{"compound": "low-density amorphous InGaZnO4 (4.75 g/cm³)", "system": "O atom (bonded to 1 In and 2 Ga; to 1 In, 2 Ga and 1 Zn without the defect; 2.70 Å from the defect) at interstitial H (charge +1; as a hydroxyl; nearest metals Ga at 2.3 Å, Ga at 2.6 Å, In at 2.7 Å, Ga at 2.9 Å and Ga at 3.1 Å)", "method": "HSE06 on r2SCAN geometries", "remark": "such values missed their lab check; a learned potential made the glass; includes a lasting rearrangement of the glass", "¹⁷O quadrupole coupling constant (C_Q) [MHz]": 4.91}